Computed values

[DD-r2SCAN] β-N4Si3, Ir_Si center, total spin moment of 1 μB in the 0 charge state and 2 μB in the -1 charge state (remark: the spin is unsure; such values missed their lab check): vertical photoluminescence energy for electron capture at charge 0 = 3.01 eV, vertical optical transition energy for electron ionization at q = -1 = 4.54 eV, vertical emission energy for radiative capture of a hole by the defect in charge state -1 = 2.41 eV, vertical hole photoionization energy of the defect in charge state 0 = 3.95 eV
[r2SCAN] F solute at the Σ5(310)[001] STGB in fcc Ir, on an Ir site in the boundary plane, one solute per 0.94 nm² (remark: this method missed its lab check): segregation energy from substitutional solution in bulk iridium (negative when the solute is bound) = -1.39 eV
[optB88-vdW//rev-vdW-DF2] bond cleavage in N2O* yielding NO* and N* on the (0001) facet of Ru after preadsorption of 1.9 C5H4Et per nm², supercell area of 1.59 nm² (remark: the same calculation in rev-vdW-DF2 missed its lab check on clean surfaces' barriers): intrinsic activation energy of the surface step, from the adsorbed reactant = 0.14 eV, reverse barrier referenced to the products adsorbed separately = 2.04 eV, transition-state energy relative to the gas-phase reactant = -1.43 eV
[r2SCAN+rVV10] bare Cu(111), RuO4 adsorbed on a full inhibitor layer of butylphosphonic acid (bound by BuPO3H2 → PC4H10O3* + ½ H2; 5.4 per nm²), less one molecule per cell,, 1.48 nm² cell (remark: it binds more strongly between the inhibitors; the adsorbed precursor is ionized, so this holds only at about one per cell; the reference layer relaxed to a lower form): d_min(O_molecule–H_inhibitor) = 2.40 Å, z(Ru, precursor) − z(top heavy atom, undisturbed layer) = 0.9 Å, net Bader charge on the adsorbed molecule = -0.46 e
[r2SCAN+rVV10] wurtzite GaN with 41.7% Sc on the cation sublattice, (0001) thin film, in-plane biaxial strain +1%, one Ga28Sc20N48 quasirandom supercell, homogeneous ferroelectric switching along the path through the planar h-BN-like configuration: Ps along c (ΔP/2) = 105.1 μC cm⁻², mean distance moved by the anions relative to the cations = 1.064 Å, path-averaged dynamical charge of the anion = -3.09 e
[RPBE + dilute-defect thermodynamics with r2SCAN vibrations] Al3Zr4 (space group P6/mmm, No. 191), Al on Zr's site paired with interstitial Zr, most stable of the geometries considered (remark: not checked against measurements): base-10 logarithm of the equilibrium number of defects per lattice site at 400 °C in the stoichiometric compound = -28.1, base-10 logarithm of the equilibrium number of defects per lattice site at 400 °C in off-stoichiometric material with 0.2 at.% excess aluminum = -24.1, base-10 logarithm of the equilibrium number of defects per lattice site at 400 °C in off-stoichiometric material with 0.2 at.% excess zirconium = -32.0
[scalar-relativistic ωB97M-V] isolated neutral Ar–Ge atom pair, lowest state identified, spin-unrestricted SCF (remark: unlike r2SCAN's): net number of unpaired spins at a separation of 0.3 Å = 0.00, net number of unpaired spins at a separation of 0.5 Å = 2
[transition-state theory on r2SCAN+rVV10] otherwise clean In0.5Ga0.5P(110) surface, reaction H* + H* → H2(g) (recombinative desorption) at two bonded surface atoms (Ga-H and P-H), 1.36 nm² supercell (remark: this method missed its lab check on barriers; a higher saddle may lie on the way; one random arrangement of the alloy): log10(k/s⁻¹) at 400 °C = 1.7, log10(k/s⁻¹) at 550 °C = 3.8, log10(k/s⁻¹) at 700 °C = 5.3